Computed values

Compound; Case; Theory; Remark; A_iso(¹¹⁵In) [MHz]; Smallest-magnitude principal value of the ¹¹⁵In hyperfine tensor [MHz]; Principal value of A(¹¹⁵In) with the second-largest magnitude [MHz]; Largest-magnitude eigenvalue of the In-115 hyperfine matrix [MHz]
low-density a-InGaZnO4 model with ρ = 4.75 g·cm⁻³; "In atom (neighbours O at 2.06, 2.07, 2.08 and 2.10 Å; nearest metal Zn at 3.01 Å; 3.78 Å from the defect) at an O vacancy holding one H (charge 0; as H on metal; the missing O was bonded to 1 Ga and 3 Zn; nearest metals Ga at 1.6 Å, Zn at 1.8 Å, Zn at 2.2 Å, Zn at 3.7 Å and Zn at 3.8 Å)"; HSE06 on r2SCAN geometries; "not checked against measurements; a learned potential made the glass; this method's Ga and In couplings were 30 to 70% too small in two measured radicals; the isotropic part lacks core polarization; this form is never the stable one in HSE06"; 151; 147; 148; 159